Formula  Space group  Theory  Result
HgPb2S2Te  Cm  DFT-PBEsol  density ρ 7.878 g/cm³; mean distance to the closest neighbouring atom 2.699 angstrom; cell parameter a 17.47 angstrom; b 4.335 angstrom; lattice constant c 4.605 angstrom; lattice angle β of the conventional cell 102.7 degrees
NiAuAg3In  P-6m2  DFT-r2SCAN  density ρ 11.30 g/cm³; mean distance to the closest neighbouring atom 2.685 angstrom; cell parameter a 4.600 angstrom; lattice constant c 5.569 angstrom; first-shell ⟨d⟩ at the Ag site 2.941 angstrom
Mn6Al2BC  R-3m  DFT-r2SCAN  density ρ 5.302 g/cm³; mean distance to the closest neighbouring atom 2.151 angstrom; cell parameter a 5.647 angstrom; lattice constant c 27.65 angstrom; ⟨dNN⟩ (Mn site, 2-fold coordination) 1.996 angstrom
Ag-Ni-Al compound AgNi3Al4  P4/mmm  DFT-r2SCAN  density ρ 6.370 g/cm³; mean distance to the closest neighbouring atom 2.499 angstrom; cell parameter a 5.897 angstrom; lattice constant c 2.938 angstrom; ⟨dNN⟩ (Ag site, 8-fold coordination) 2.658 angstrom